Calculations on tetragonal Sn3Si7 (I-4m2) with LAK yield a density of states within about 0.2 eV of the Fermi level of 0.082 states/eV per atom.
Calculations on WSnPtS6 (Cm) with rVV10 (remark: doubtful) yield a density of states within about 0.2 eV of the Fermi level of 0.306 states/eV per atom.
With DFT-r2SCAN, we obtain for tetragonal HfNbO4 (I-4m2) (at 4 GPa) a density of states within about 0.2 eV of the Fermi level of 0.786 states/eV per atom, a Drude plasma energy (mean over directions) of 2.108 eV, a Drude plasma energy (in the basal plane) of 2.545 eV, a Drude plasma energy (along c) of 0.617 eV, a resistivity times mean free path, ρλ (mean over directions) of 18.96 10⁻¹⁶ Ω m² and a resistivity times mean free path, ρλ (in the basal plane) of 13.26 10⁻¹⁶ Ω m².
With DFT-r2SCAN, we obtain for PtIn2 (Fm-3m) (+3% shear strain between [110] and [001]) a density of states within about 0.2 eV of the Fermi level of 0.364 states/eV per atom, a mean Fermi velocity of 11.82 10⁵ m/s, an energy relative to the unstrained cell of 1.927 meV/atom and a shear stress of 0.906 GPa.
Calculations on trigonal SrCaPd2Ga2 (P-3m1) (on the lattice of SrCaAu2Ga2) with DFT-HSE06 yield a density of states within about 0.2 eV of the Fermi level of 0.523 states/eV per atom.
With DFT-PBEsol, we obtain for tetragonal AgIr7 (P4/mmm) a density of states within about 0.2 eV of the Fermi level of 0.848 states/eV per atom.
With r2SCAN+SOC, we obtain for tetragonal Sc3Pt2In (P4/mmm) a density of states within about 0.2 eV of the Fermi level of 0.580 states/eV per atom.
With r2SCAN+rVV10, we obtain for tetragonal Ru2GeAl (P4/mmm) a density of states within about 0.2 eV of the Fermi level of 0.471 states/eV per atom and a mean Fermi velocity of 5.085 10⁵ m/s.
With DFT (LDA), we obtain for tetragonal RhIn2 (I4/mcm) (remark: doubtful) a density of states within about 0.2 eV of the Fermi level of 0.530 states/eV per atom.
With DFT-PBEsol, we obtain for rhombohedral Y2Rh3Cu (R-3m) a density of states within about 0.2 eV of the Fermi level of 0.747 states/eV per atom, a shear modulus (Hill average) of 54.07 GPa, a Young's modulus (Hill average) of 145.3 GPa, an elastic constant C11 of 243.7 GPa, an elastic constant C12 of 115.2 GPa and an elastic constant C13 of 106.8 GPa.
With DFT-PBEsol, we obtain for orthorhombic Mo3Al (Immm) a density of states within about 0.2 eV of the Fermi level of 0.741 states/eV per atom, a mean Fermi velocity of 3.814 10⁵ m/s, a shear modulus (Hill average) of 104.1 GPa, a Young's modulus (Hill average) of 271.2 GPa, a Drude plasma energy (mean over directions) of 4.836 eV and a resistivity times mean free path, ρλ (mean over directions) of 9.898 10⁻¹⁶ Ω m².
Calculations on MgAu6In (P-6m2) with DFT (LDA) (remark: doubtful) yield a density of states within about 0.2 eV of the Fermi level of 0.279 states/eV per atom.
With DFT-PBEsol, we obtain for tetragonal MgLaAg2Al (I-4m2) a density of states within about 0.2 eV of the Fermi level of 0.798 states/eV per atom.
With r2SCAN-L, we obtain for rhombohedral Al2PAs (R-3m) (+1.6% biaxial strain in the (0001) plane) a density of states within about 0.2 eV of the Fermi level of 0.335 states/eV per atom, an energy relative to the unstrained cell of 4.425 meV/atom and a mean in-plane stress, positive in tension of 2.655 GPa.
Calculations on LaRhSi3 (I4mm) with DFT-PBEsol yield a density of states within about 0.2 eV of the Fermi level of 0.359 states/eV per atom.
With rSCAN, we obtain for tetragonal YNiGe (P4/nmm) a density of states within about 0.2 eV of the Fermi level of 0.838 states/eV per atom.
Calculations on Y2BiO2 (I4/mmm) with PBEsol+SOC yield a density of states within about 0.2 eV of the Fermi level of 0.129 states/eV per atom.
Calculations on orthorhombic Zr3C (Immm) (on the lattice of Ti3C) with DFT (LDA) yield a density of states within about 0.2 eV of the Fermi level of 0.789 states/eV per atom and a mean Fermi velocity of 3.673 10⁵ m/s.
With DFT-HSE06, we obtain for orthorhombic TaPt2 (Cmcm) a density of states within about 0.2 eV of the Fermi level of 0.279 states/eV per atom.
Calculations on tetragonal PdNiSn4 (P4/mmm) (at 2 GPa) with r2SCAN+rVV10 yield a density of states within about 0.2 eV of the Fermi level of 0.380 states/eV per atom.
Calculations on SrAg2GaS4 (I-42m) with WC yield a density of states within about 0.2 eV of the Fermi level of 0.352 states/eV per atom.
With DFT-HSE06, we obtain for RhIr2Al4 (R-3m) (on the lattice of RhCo2Al4) a density of states within about 0.2 eV of the Fermi level of 0.324 states/eV per atom.
With mBEEF, we obtain for tetragonal BaPt2Li4 (I4/mmm) a density of states within about 0.2 eV of the Fermi level of 0.488 states/eV per atom.
With DFT-HSE06, we obtain for tetragonal MgCdZn2 (I4/mmm) a density of states within about 0.2 eV of the Fermi level of 0.268 states/eV per atom.
With DFT (LDA), we obtain for tetragonal SrRu2GeAs (I4mm) (+1% biaxial strain in the (001) plane) a density of states within about 0.2 eV of the Fermi level of 0.471 states/eV per atom, an energy relative to the unstrained cell of 2.752 meV/atom and a mean in-plane stress, positive in tension of 2.450 GPa.
With DFT (LDA), we obtain for orthorhombic HfTi2AlC4 (Pmmm) (on the lattice of HfZr2AlC4) a density of states within about 0.2 eV of the Fermi level of 0.396 states/eV per atom.
Calculations on famatinite (Cu3SbS4) (-1% uniaxial strain along [100]) with r2SCAN+D3(BJ)+SOC yield a density of states within about 0.2 eV of the Fermi level of 0.128 states/eV per atom, an energy relative to the unstrained cell of 0.306 meV/atom and a uniaxial stress, positive in tension of -0.509 GPa.
With AM05, we obtain for tetragonal Ta3Cr5 (P4/mmm) a density of states within about 0.2 eV of the Fermi level of 0.604 states/eV per atom.
With OFR2, we obtain for tetragonal Al5Ni (P4/mmm) a density of states within about 0.2 eV of the Fermi level of 0.385 states/eV per atom.
Calculations on rhombohedral La2AsTe (R-3m) with r2SCAN+SOC yield a density of states within about 0.2 eV of the Fermi level of 0.440 states/eV per atom and a mean Fermi velocity of 5.395 10⁵ m/s.
Calculations on tetragonal Sr2Ir2AlSi (P4mm) (-4.5% biaxial strain in the (001) plane) with DFT (LDA) yield a density of states within about 0.2 eV of the Fermi level of 0.700 states/eV per atom, an energy relative to the unstrained cell of 55.40 meV/atom and a mean in-plane stress, positive in tension of -7.698 GPa.
With rVV10, we obtain for Zr3SeTe5 (P3m1) (+0.8% biaxial strain in the (0001) plane) a density of states within about 0.2 eV of the Fermi level of 0.291 states/eV per atom, an energy relative to the unstrained cell of 0.873 meV/atom and a mean in-plane stress, positive in tension of 0.668 GPa.